According to MS2, a neutral Zr-on-Hf antisite in HfZrSe2Te2 (space group P2/m) (24-atom cell) has an electronic density of states near the Fermi level (within about 0.4 eV) of 0.224 states/eV per atom.
At the r²SCAN level, the (001) surface of Ag2CO3 (space group P21/m) (4.9 Å film) shows a CBM depth below vacuum of 4.11 eV.
According to MACE-MPA-0 (machine-learned potential), HfNbCrN₃ (space group P3m1, trigonal) has a compression modulus of 266 GPa.
According to HSE06@PBE, the (100) surface of GaAlTeO6 (space group P-421m) (9.1 Å film) has a calculated minimum direct band gap of 2.741 eV.
According to GGA-PBEsol, a neutral Ge vacancy in a sheet of GeSb2Te4 (28-atom cell) (remark: doubtful) has a workfunction of 5.22 eV.
According to GGA-PBE, GeSi2C2Sn (space group P3m1) has a formation energy of 0.40 eV atom⁻¹.
According to r²SCAN, the CdPbSTe(112̄0) surface (space group R3m, rhombohedral) (d_slab = 4.2 Å) has an E_surf of 0.15 J m⁻².
At the rev-vdW-DF2 level, a nanosheet of 2H-tungsten disulfide (3 layers thick) shows a harmonic average of the effective mass of holes over crystal directions of 0.788 m_0.
According to GGA-PBE, the corundum-type rhodium(III) oxide(0001) surface (d_slab = 9.4 Å) has an average nearest-neighbor distance of 1.991 Å, a slab thickness between the outermost nuclei of 8.058 Å and a minimum nearest-neighbour distance of 1.927 Å.
At the PBE+D3(BJ) level, a neutral S vacancy in Hf2SSeTe2 (space group P3m1) (24-atom cell, from the pure elements) shows an E_f of 4.53 eV.
At the vdW-DF level, the (0001) surface of CoNi2 (space group P-3m1) (18.0 Å film) shows a magnetic moment of 1.00 μ_B/atom.
According to PET-MAD-S 1.6 (machine-learned potential), a neutral Sn-on-Ge antisite in GeSiCSn (space group P3m1) (36-atom cell, from the pure elements) has an E_f of 1.08 eV.